Calculations on the (010) surface of LaZn2GaGe in Imm2 (8.6 Å film) with EV93 yield a work function of 3.41 eV.
With r2SCAN+SOC, we obtain for InPt3(100) surface in I4/mmm (thickness t = 4.1 Å) a work function of 4.94 eV.
With DFT-r2SCAN, we obtain for Ni8Pt2Fe(100) surface in C2/m (thickness t = 6.2 Å) a work function of 4.87 eV.
Calculations on the (110) surface of V3Mn2Fe in P4/mmm (8.0 Å film) with DFT-PBEsol yield a work function of 4.82 eV.
Calculations on a (10-10) film of Zr2NiZn3 (about 9 Å thick (on the ordered crystal's own axes), with Li for the outermost Zn) with DFT-r2SCAN (remark: doubtful) yield a work function of 3.33 eV.
Calculations on SnAg(100) surface in I4/m (thickness t = 15.9 Å) with DFT-r2SCAN yield a work function of 4.26 eV.
With DFT-r2SCAN, we obtain for Ni4SrP2(001) surface in P42/mnm (thickness t = 8.7 Å) a work function of 3.52 eV.
With DFT-HSE06, we obtain for PdPtZr6(100) surface in I4/mmm (thickness t = 7.0 Å) a work function of 3.77 eV.
Calculations on TaYN2(11-20) surface in P63/mmc (thickness t = 6.3 Å) with DFT-PBEsol yield a work function of 3.20 eV.
With DFT-r2SCAN, we obtain for Sn2Ag2Ba3(010) surface in C2/m (thickness t = 4.9 Å) a work function of 1.60 eV.
Calculations on Ga2MgCa(110) surface in Fm-3m (thickness t = 9.8 Å) with DFT-HSE06 (remark: doubtful) yield a work function of 3.25 eV.
Calculations on a (001)-oriented film of CuPd3Ba3 (around 15 Å in thickness, indices relative to the ordered structure's axes, outermost Pd exchanged for Pt) with vdW-DF-cx yield a work function of 1.61 eV.